Simulation summary

Na2TcF6 (space group #164)
functional: r2SCAN
mean atoms-in-molecules (AIM) charge on Na: 0.93 e
mean atoms-in-molecules (AIM) charge on Tc: 2.40 e
mean atoms-in-molecules (AIM) charge on F: -0.71 e

Cs2Rb3NpS6 (space group #12)
functional: r2SCAN+rVV10
mean atoms-in-molecules (AIM) charge on Cs: 0.78 e
mean atoms-in-molecules (AIM) charge on Rb: 0.81 e
mean atoms-in-molecules (AIM) charge on Np: 2.02 e
mean atoms-in-molecules (AIM) charge on S: -1.01 e

In12Sn3Bi (space group #123)
functional: r2SCAN
mean atoms-in-molecules (AIM) charge on In: 0.07 e
mean atoms-in-molecules (AIM) charge on Sn: -0.18 e
mean atoms-in-molecules (AIM) charge on Bi: -0.28 e

HoCuP2 (space group P4/nmm)
functional: r2SCAN
mean atoms-in-molecules (AIM) charge on Ho: 1.70 e
mean atoms-in-molecules (AIM) charge on Cu: 0.19 e
mean atoms-in-molecules (AIM) charge on P: -0.94 e

PdPtAuBi (space group #216)
functional: r2SCAN
mean atoms-in-molecules (AIM) charge on Pd: -0.12 e
mean atoms-in-molecules (AIM) charge on Pt: -0.49 e
mean atoms-in-molecules (AIM) charge on Au: -0.20 e
mean atoms-in-molecules (AIM) charge on Bi: 0.80 e

CrPd12Au3 (space group #123)
functional: r2SCAN
mean atoms-in-molecules (AIM) charge on Cr: 1.06 e
mean atoms-in-molecules (AIM) charge on Pd: -0.05 e
mean atoms-in-molecules (AIM) charge on Au: -0.16 e

Hf2ZnGe4 (space group #63)
functional: r2SCAN
mean atoms-in-molecules (AIM) charge on Hf: 1.53 e
mean atoms-in-molecules (AIM) charge on Zn: 0.06 e
mean atoms-in-molecules (AIM) charge on Ge: -0.78 e

Ag2BiGeS4 (space group #31)
functional: r2SCAN+rVV10
mean atoms-in-molecules (AIM) charge on Ag: 0.43 e
mean atoms-in-molecules (AIM) charge on Bi: 1.00 e
mean atoms-in-molecules (AIM) charge on Ge: 1.35 e
mean atoms-in-molecules (AIM) charge on S: -0.80 e